First-principles data

At the RPBE//r2SCAN+rVV10 level, the etch reaction MgF2(s) + PMe3(g) → MgF2(PMe3)(g) of bulk solid MgF₂ [P42/mnm] (remark: only r2SCAN+rVV10 has a lab check's verdict) shows an overall reaction energy per atom removed of 2.20 eV.

According to PBE0-D3(BJ)//ωB97X-D3(BJ), the gas-phase EI fragmentation SiH₂Br + e⁻ → [SiH₂]⁺ + Br + 2e⁻ (remark: not checked against measurements) has a thermochemical threshold energy at 0 K of 12.16 eV.

According to rev-vdW-DF2, solid Co(C9H15O2)3 (C9H15O2 has SMILES CCCCC(C(C)=O)=C(C)[O-]) (P-1 phase, molecular solid, 2 formula units in each primitive cell) has a mean Co-O bond length of 1.880 Å, a shortest intermolecular O-H contact of 2.31 Å, a shortest intermolecular C-H contact of 2.64 Å and a shortest intermolecular H-H contact of 2.17 Å.

At the DD-r2SCAN + one-dimensional multiphonon theory with HSE06 coupling level, Te on O's site in beta-Ga2O3 [C2/m] (on the O site with 3 Ga neighbours at a mean 1.91 Å, net spin 1 μB at charge +1 and 0 μB at charge 0) (remark: one charge is never the lowest (negative U); other routes probably dominate; depends on where the coupling is taken; such values missed their lab check badly, and real capture can be far faster) shows a direct multiphonon capture cross-section at 300 K (electron capture at charge +1) of 2.1e-21 cm².